Calculated properties

rev-vdW-DF2 run on CH₂CHCH₂ adsorbed on Ni-terminated δ-Ni₂Si(100) (axes b < a < c), surface cell area 1.05 nm² (remark: not checked against measurements) finished: E_form per adsorbate (mean, 1.0 nm⁻², reference states CH₄(g), H₂(g)) = 1.95 eV, E_form per adsorbate (mean, 1.9 nm⁻², reference states CH₄(g), H₂(g)) = 1.97 eV, E_form per adsorbate (mean, 2.9 nm⁻², reference states CH₄(g), H₂(g)) = 2.00 eV, E_form per adsorbate (mean, 3.8 nm⁻², reference states CH₄(g), H₂(g)) = 2.11 eV, E_form per adsorbate (mean, 4.8 nm⁻², reference states CH₄(g), H₂(g)) = 2.46 eV, E_form per adsorbate (mean, 5.7 nm⁻², reference states CH₄(g), H₂(g)) = 2.78 eV
HSE06 on r2SCAN+rVV10 geometries run on vacuum-separated ZrO₂ (101) slab containing 8 cation planes and constructed from the non-centrosymmetric orthorhombic structure (space group Pca2_1), polarization along c, 1 Cl⁻ adsorbed on the positive surface and 1 H⁺ on the negative surface per 37 Å² cell (remark: not checked against measurements; sensitive to the arrangement of H) finished: E_vac at the face with positive polarisation charge referenced to E_vac at the face with negative polarisation charge = 1.24 eV, ionisation energy change ΔIE from the bare film (bulk band-edge reference, two-face average) = -0.09 eV